crystal  system  functional  remark  result
gaseous AlH2(iPr)⁺  doublet, cation of: dihydrido(isopropyl)aluminium  ωB97X-D3(BJ)  -  zero-point vibrational energy (ZPVE) 2.844 eV
non-crystalline In–Ga–Zn oxide with [In]:[Ga]:[Zn] = 3:1:2  In atom (bonded to 6 O; to 5 O without the defect; 2.59 Å from the defect) at interstitial H (charge -1; as a hydroxyl; nearest metals In at 2.6 Å, In at 2.6 Å, Ga at 2.7 Å, Zn at 2.8 Å and In at 3.1 Å)  DFT-r2SCAN  such values missed their lab check, which had only other elements; a learned potential made the glass; it may ionize in a larger cell; metals trap two of the electrons, and in HSE06 such forms are almost never as stable as charge +1  nuclear quadrupole interaction constant C_Q(¹¹⁵In) 127 MHz; quadrupolar asymmetry 0.57
gaseous GaH3(thf)  name: trihydrido(tetrahydrofuran)gallium  PBE0-D3(BJ)//ωB97X-D3(BJ)  not checked against measurements  vertical ionisation energy (VIE) 9.64 eV; IP_ad 8.50 eV
(010)-oriented 180° domain boundary in polar orthorhombic ZrO2, space group Pca2_1  with the tetragonal pattern reversed and the polar layers in register, which is locally Pbca, strained across the polar axis by -3% along a and 0% along b  r2SCAN+rVV10  -  average length of the bonds formed by Zr within a ferroelectric domain 2.146 Å; mean Zr bond length at the domain wall 2.144 Å; average Zr bond length in the activated state for wall propagation 2.179 Å
wurtzite AlN doped with Zr (6.25% of cation sites), charge-compensated by cation vacancies (2.08% of cation sites)  (0001) film, -1% epitaxial strain, one Al44Zr3N48 SQS supercell  DFT-PBEsol  the same calculation in r2SCAN+rVV10 missed its lab check  ε∞,⊥ 4.82; out-of-plane optical dielectric constant (parallel to c) 5.09
substitutional nitrogen impurity (N_O) in amorphous In-Ga-Zn-O of composition In:Ga:Zn = 3:1:1  at an O site with original In–O bond lengths of 2.03, 2.06 and 2.09 Å  DD-PBE0  a learned potential made the glass; not checked against measurements, and a related check on crystals missed; a single hole may be bound too weakly; one site in one model  (1+/0) charge transition level below the CBM 0.44 eV; (0/1-) charge transition level below the CBM 0.59 eV; (1+/0) charge transition level above the VBM 2.46 eV; (0/1-) charge transition level above the VBM 2.32 eV
gas-phase oxidative addition Ru(cymene) + NH3 → RuH(cymene)(NH2)  cymene: p-cymene  ωB97M-V//ωB97X-D3(BJ) (ωB97X-V for some structures)  -  Eckart tunneling correction factor at 100 °C for the highest transition state on the triplet path 2.3; Eckart tunneling correction factor at 200 °C for the highest transition state on the triplet path 1.7; Eckart tunneling correction factor at 300 °C for the highest transition state on the triplet path 1.4; Eckart tunneling correction factor at 400 °C for the highest transition state on the triplet path 1.3
β-Si3N4(10-10) (NH2: 4.5 nm⁻², NH: 4.5 nm⁻²)  etch step (*N)3Si(NH2) + HF(g) + HF(g) → (*N)2SiF(NH2) + *NH + HF(g) (HF breaking the Si-N back bond, with a second HF as the proton's relay), cell area 1.32 nm²  RPBE//r2SCAN+rVV10  not checked against measurements; a better way to the gas may need less  desorption energy E_des of the volatile product 0.58 eV